Computed values

Compound	Symmetry	Case	Method	Remark	Result
SiC	P63mc, no. 186	substitutional O on the C site at the C-core 90° Shockley partial in the basal plane, 4H polytype, Burgers vector 1/3⟨1-100⟩, line along ⟨11-20⟩, glide plane (0001), core structure: glide set, with the double-period reconstruction, one defect per 12.3 Å of line	r²SCAN	not checked against measurements	core-site defect level (0/-1) above bulk E_v 2.23 eV; bulk defect level (+2/+1) above E_v 1.70 eV; bulk defect level (+1/0) above E_v 1.97 eV
GaAs	F-43m	As on Ga's site at the As core of the 30° Shockley partial, Burgers vector 1/6⟨112⟩, line along ⟨110⟩, glide plane (111), core structure: glide set, with its core atoms paired along the line, one defect per 16.0 Å of line	r²SCAN	not checked against measurements	core-site defect level (0/-2) above bulk E_v 0.57 eV; bulk defect level (+2/+1) above E_v 0.22 eV; bulk defect level (+1/0) above E_v 0.61 eV